Computed values

non-crystalline 33.3Ga2O3-36SnO2-18.7WO3-12HfO2 (mol%) by r2SCAN meta-GGA (remark: a learned potential made the glass) => dielectric constant κ (static) 12.9
non-crystalline 84.4SnO2-15.6In2O3 (mol%) by r2SCAN meta-GGA (remark: a learned potential made the glass) => dielectric constant κ (static) 16.3
amorphous Sb14Se86 by r2SCAN meta-GGA (remark: a learned potential made the glass) => dielectric constant κ (static) 12.5
non-crystalline 88.3ZnO-11.7In2O3 (mol%) by r2SCAN meta-GGA (remark: a learned potential made the glass) => dielectric constant κ (static) 13.4
amorphous Si50La34P16 oxide by r2SCAN meta-GGA (remark: a learned potential made the glass) => dielectric constant κ (static) 10.5
non-crystalline 20.8La2O3-37.6HfO2-28.2SiO2-13.4Nb2O5 (mol%) by r2SCAN meta-GGA (remark: a learned potential made the glass) => dielectric constant κ (static) 18.0
non-crystalline Ge38Sn5Se57 by r2SCAN meta-GGA (remark: a learned potential made the glass) => dielectric constant κ (static) 18.3
non-crystalline Al0.64Sr0.36O0.944N0.251 by r2SCAN meta-GGA (remark: a learned potential made the glass) => dielectric constant κ (static) 10.5
non-crystalline 65Al2O3-35Nb2O5 (mol%) by r2SCAN meta-GGA (remark: a learned potential made the glass) => dielectric constant κ (static) 13.1
non-crystalline 65.8SiO2-21.5Al2O3-12.8P2O5 (mol%) by r2SCAN meta-GGA (remark: a learned potential made the glass) => dielectric constant κ (static) 4.47
non-crystalline Sb32Si13Te55 by r2SCAN meta-GGA (remark: a learned potential made the glass) => dielectric constant κ (static) 25.4
non-crystalline 61.4TiO2-32.8HfO2-5.8Nb2O5 (mol%) by r2SCAN meta-GGA (remark: a learned potential made the glass) => dielectric constant κ (static) 25.8